First-principles data

Compound, Symmetry, Case, Theory, Remark, Result
α-cristobalite SiO2(101) with single silanols (one OH per surface Si) at 4.9 per nm², -, "reaction O-Hf(NEt2)3* + NH3 → O-Hf(NH2)(NEt2)2* + HNEt2 (co-reactant's ligand exchange; following O-H* + Hf(NEt2)4 → O-Hf(NEt2)3* + HNEt2; the grafted Hf is bonded to one O and one OH of the surface), 1.63 nm² cell", HSE06-D3(BJ)//r2SCAN+rVV10, not checked against measurements, "adsorption energy before reaction (negative if bound) -0.66 eV; reaction energy (from the separated reactants to the separated products) 0.30 eV; reaction energy (from the separated reactants to the separated products, at the best site found) -0.06 eV; reaction energy (from the separated reactants to the adsorbed products, before desorption) -0.09 eV; desorption energy of the gaseous product 0.39 eV"
Σ17 (223)[1-10] symmetric tilt grain boundary in fluorite NiSi2, -, -, r²SCAN, not checked against measurements; a lower structure may exist; may depend on the cell's size, grain boundary energy 0.827 J/m²; excess volume per area 0.48 Å
monoclinic hafnium oxide, P21/c, "O vacancy complexed with a F-on-O substitution, charge -2, spin 1/2, on the O site with 4 Hf at a mean 2.20 Å and the O site with 3 Hf at a mean 2.08 Å, about C1 symmetry, nucleus: O with 4 Hf at 2.08 to 2.26 Å, 2.13 Å from the atom with the most spin", DD-PBE0 on HSE06 geometries, -, isotropic ¹⁷O hyperfine coupling a -6.15 MHz; axial ¹⁷O hyperfine coupling b (A∥ = a + 2b) -5.48 MHz; quadrupole coupling eQVzz/h of ¹⁷O -0.97 MHz; net spin on the atom (in its Voronoi cell) 0.074 electrons
gaseous WCl6, -, -, PBE0-D3(BJ), -, W-Cl distance (centre to ligand) 2.282 Å; intrinsic atomic orbital charge on the central W 1.34 e; Bader charge on the central W 2.61 e
gas-phase dissociation NbO(OMe)⁺ → NbO⁺ + OCH3, -, -, ωB97M-V//ωB97X-D3(BJ), not checked against measurements, dissociation energy at 0 K 4.17 eV
"substrate-free ZrO2 film with a thickness of 2 cation layers, cut parallel to the (001) plane of the polar Pca21 crystal", -, "polar axis c, 1×2 cell, with 1 × (O²⁻ added on the positive face and O²⁻ taken off on the negative face) per 53 Å² cell, faces named by its polarization as cut", LDA on r2SCAN+rVV10 geometries, not checked against measurements, energy of the crystal that it was cut from relative to the bulk monoclinic (P21/c) phase 40.1 meV per cation
the gas-phase dissociative ionization e⁻ + V(O)H3 → V(O)H2⁺ (rearranged) + H + 2 e⁻, -, -, CCSD(T)//ωB97X-D3(BJ), not checked against measurements; some of this molecule's thresholds have a large triples correction, thermochemical threshold energy at 0 K 9.72 eV
reaction 9 Cu(dmap)2(g) + 22 [Al(CH3)2Cl]2(g) → Cu9Al4(s) + 18 Al(dmap)(CH3)2(g) + 22 Al(CH3)Cl2(g) + 30 CH3(g), -, dmap: 1-dimethylamino-2-propoxide, RPBE//rev-vdW-DF2, "this method missed its lab check, putting depositions too far uphill", electronic reaction energy 33.35 eV; reaction free energy with each gas at 1 bar (200 °C) 1.43 eV; reaction free energy with each gas at 1 bar (300 °C) -4.43 eV; reaction free energy with each gas at 1 bar (400 °C) -10.22 eV
reactant complex of the gas-phase ligand exchange Ni(CH2CHCH2)Cp + AlI3 → NiCpI + Al(CH2CHCH2)I2, -, singlet, PBE0-D3(BJ)//ωB97X-D3(BJ), not checked against measurements, enthalpy at 298 K relative to the separated reactants -53.8 kJ/mol
amorphous InGaZnO_x (In/Ga/Zn molar ratio 3/1/2), -, "Zn atom (bonded to 4 O; 3.73 Å from the defect) at an O vacancy holding one H (charge -1; as H on metal; the missing O was bonded to 1 In, 1 Ga and 2 Zn; nearest metals Zn at 1.9 Å, Ga at 1.9 Å, Zn at 2.4 Å, In at 3.2 Å and Ga at 3.4 Å)", HSE06 on r2SCAN geometries, "such values missed their lab check; a learned potential made the glass; it may ionize in a larger cell; metals trap two of the electrons, and in HSE06 such forms are almost never as stable as charge +1", quadrupole coupling C_Q of ⁶⁷Zn 17.2 MHz
clean (0001) facet of Ru, -, "reaction [C6H15O3Si]* + Ru(dmbd)(CO)3 → [C6H15O3Si]Ru(dmbd)(CO)2* + CO (Ru(dmbd)(CO)3 = tricarbonyl(2,3-dimethylbutadiene)ruthenium) at a full inhibitor layer of trimethoxy(propyl)silane (bound by Si(nPr)(OMe)3 → SiC6H15O3* + ½ H2; 1.9 per nm²), 1.57 nm² cell", optB88-vdW//r2SCAN+rVV10, not checked against measurements, transition-state energy (relative to the separated reactants) 0.97 eV; activation barrier (from the adsorbed state) 1.64 eV; reaction energy (from the separated reactants to the adsorbed products) 0.80 eV; reaction energy (from the separated reactants to the separated products) 1.03 eV
low-density amorphous InGaZnO4 (4.75 g/cm³), -, "Zn atom (bonded to 4 O; to 3 O without the defect; 2.86 Å from the defect) at interstitial H (charge +1; as a hydroxyl; nearest metals In at 2.7 Å, In at 2.8 Å, Zn at 2.9 Å, In at 3.2 Å and In at 3.6 Å)", r²SCAN, "not checked against measurements; a learned potential made the glass; includes a lasting rearrangement of the glass; without the cell's charged background, about 0.2 eV higher per unit of positive charge; with the core hole its sign may differ", initial-state Zn 1s binding-energy shift (relative to its element's mean in the defect-free film) 0.38 eV; initial-state Zn 1s binding-energy shift (relative to the same atom without the defect) -0.19 eV